TiCrAs2 [#51]
functional: DFT-r2SCAN
mass density: 5.97 g/cm³
energy above the convex hull of competing phases: 25 meV atom⁻¹
cohesive energy Ec: 4.19 eV atom⁻¹
electronic DOS g(EF): 0.43 per eV per atom

SrLaGa3 [#63]
functional: DFT-r2SCAN
mass density: 5.44 g/cm³
energy above the convex hull of competing phases: 70 meV atom⁻¹
cohesive energy Ec: 3.47 eV atom⁻¹
electronic DOS g(EF): 0.66 per eV per atom

RbIn2As2 [#12]
functional: r2SCAN+rVV10
mass density: 5.14 g/cm³
energy above the convex hull of competing phases: 60 meV atom⁻¹
cohesive energy Ec: 2.87 eV atom⁻¹
electronic DOS g(EF): 0.18 per eV per atom

Li2La2Si3 [#63]
functional: DFT-r2SCAN
mass density: 4.23 g/cm³
energy above the convex hull of competing phases: -12 meV atom⁻¹
cohesive energy Ec: 4.26 eV atom⁻¹
electronic DOS g(EF): 0.14 per eV per atom

Mg14GaBi [#187]
functional: DFT-r2SCAN
mass density: 2.86 g/cm³
energy above the convex hull of competing phases: 56 meV atom⁻¹
cohesive energy Ec: 1.84 eV atom⁻¹
electronic DOS g(EF): 0.35 per eV per atom

Zn3ScMo2O8 [#2]
functional: r2SCAN+U
mass density: 5.73 g/cm³
energy above the convex hull of competing phases: 41 meV atom⁻¹

SrAl2O4 [#11]
functional: DFT-r2SCAN
mass density: 4.40 g/cm³
energy above the convex hull of competing phases: 53 meV atom⁻¹
cohesive energy Ec: 6.17 eV atom⁻¹

LaB6 [#221]
functional: DFT-r2SCAN
mass density: 4.73 g/cm³
energy above the convex hull of competing phases: -183 meV atom⁻¹
cohesive energy Ec: 6.48 eV atom⁻¹
electronic DOS g(EF): 0.11 per eV per atom
measured: density 4.711 g/cm³ (X-ray density, nominal MB6, X-ray lattice constants), cohesive energy 6.249 eV per atom (atomisation enthalpy at 298 K, laser-induced fluorescence)

YAsS [Pnma]
functional: r2SCAN+rVV10
mass density: 5.27 g/cm³
energy above the convex hull of competing phases: -81 meV atom⁻¹
cohesive energy Ec: 5.33 eV atom⁻¹
electronic DOS g(EF): 0.01 per eV per atom

Eu2AsI [#166]
functional: DFT-r2SCAN
mass density: 6.30 g/cm³
energy above the convex hull of competing phases: -50 meV atom⁻¹
cohesive energy Ec: 3.79 eV atom⁻¹

Rb4CuSi2O7 [P-1]
functional: r2SCAN+U
mass density: 3.68 g/cm³
energy above the convex hull of competing phases: -2 meV atom⁻¹

K2ZrSe3 [#36]
functional: DFT-r2SCAN
mass density: 3.42 g/cm³
energy above the convex hull of competing phases: 6 meV atom⁻¹
cohesive energy Ec: 4.08 eV atom⁻¹

Al5C3N [P63/mmc], no spin
functional: DFT-r2SCAN
mass density: 3.09 g/cm³
cohesive energy Ec: 5.56 eV atom⁻¹
measured: Al5C3N (P63mc): density 3.039 g/cm³ (X-ray density, X-ray diffraction)

RaNb7O9 [#123]
functional: DFT-r2SCAN
mass density: 7.63 g/cm³
energy above the convex hull of competing phases: -1 meV atom⁻¹
cohesive energy Ec: 6.73 eV atom⁻¹
electronic DOS g(EF): 0.20 per eV per atom

ZnTe
functional: DFT-r2SCAN
mass density: 5.58 g/cm³
energy above the convex hull of competing phases: -402 meV atom⁻¹
measured: density 5.64 g/cm³ (zincblende)

Co3Te8 [R-3]
functional: r2SCAN+rVV10
mass density: 7.87 g/cm³
energy above the convex hull of competing phases: 28 meV atom⁻¹
cohesive energy Ec: 3.31 eV atom⁻¹
electronic DOS g(EF): 0.19 per eV per atom

1T-TiTe2 [#164]
functional: vdW-DF3-opt2
mass density: 6.38 g/cm³
energy above the convex hull of competing phases: -27 meV atom⁻¹
electronic DOS g(EF): 0.52 per eV per atom
measured: density 6.28 g/cm³

ordered ZrSe1.5S1.5 [#6]
functional: rev-vdW-DF2
mass density: 4.70 g/cm³
energy above the convex hull of competing phases: 54 meV atom⁻¹

SrCoGa4 [#51]
functional: DFT-r2SCAN
mass density: 6.40 g/cm³
energy above the convex hull of competing phases: 59 meV atom⁻¹
cohesive energy Ec: 3.33 eV atom⁻¹
electronic DOS g(EF): 0.33 per eV per atom

ThPd5Ag2 [#139]
functional: r2SCAN+rVV10
mass density: 12.00 g/cm³
energy above the convex hull of competing phases: -15 meV atom⁻¹
cohesive energy Ec: 4.92 eV atom⁻¹
electronic DOS g(EF): 0.20 per eV per atom

Y2Ni7 [R-3m]
functional: DFT-r2SCAN
mass density: 7.86 g/cm³
energy above the convex hull of competing phases: -2 meV atom⁻¹
cohesive energy Ec: 4.87 eV atom⁻¹
electronic DOS g(EF): 0.76 per eV per atom

SrNi4Cu8 [#139]
functional: DFT-r2SCAN
mass density: 8.23 g/cm³
energy above the convex hull of competing phases: 53 meV atom⁻¹
cohesive energy Ec: 3.95 eV atom⁻¹
electronic DOS g(EF): 0.52 per eV per atom

HoCo2Ge2 [#139]
functional: DFT-r2SCAN
mass density: 9.10 g/cm³
energy above the convex hull of competing phases: -65 meV atom⁻¹
electronic DOS g(EF): 0.48 per eV per atom

Mg3Ni2Ga [#227]
functional: DFT-r2SCAN
mass density: 4.65 g/cm³
energy above the convex hull of competing phases: -38 meV atom⁻¹
cohesive energy Ec: 3.18 eV atom⁻¹
electronic DOS g(EF): 0.42 per eV per atom

NiSb2O6 [#136]
functional: r2SCAN+U
mass density: 6.58 g/cm³
energy above the convex hull of competing phases: -163 meV atom⁻¹

PrZrIr [#129]
functional: DFT-r2SCAN
mass density: 9.56 g/cm³
energy above the convex hull of competing phases: -30 meV atom⁻¹
electronic DOS g(EF): 1.05 per eV per atom

SrGa2Te4 [#66]
functional: DFT-r2SCAN
mass density: 5.17 g/cm³
energy above the convex hull of competing phases: -20 meV atom⁻¹
cohesive energy Ec: 3.25 eV atom⁻¹

Zn2Al2S5 [#4]
functional: r2SCAN+rVV10
mass density: 3.12 g/cm³
energy above the convex hull of competing phases: 30 meV atom⁻¹
cohesive energy Ec: 4.05 eV atom⁻¹

ZnAlPS [#25]
functional: DFT-r2SCAN
mass density: 3.23 g/cm³
cohesive energy Ec: 3.68 eV atom⁻¹

Sc2In4O9 [#165]
functional: DFT-r2SCAN
mass density: 6.18 g/cm³
energy above the convex hull of competing phases: 41 meV atom⁻¹
cohesive energy Ec: 5.34 eV atom⁻¹

LiVCl4 [#12]
functional: r2SCAN+rVV10
mass density: 2.67 g/cm³
energy above the convex hull of competing phases: 9 meV atom⁻¹
cohesive energy Ec: 3.78 eV atom⁻¹

ordered ZnTe0.75Se0.25 [#160]
functional: DFT-r2SCAN
mass density: 5.54 g/cm³
energy above the convex hull of competing phases: 21 meV atom⁻¹
cohesive energy Ec: 2.52 eV atom⁻¹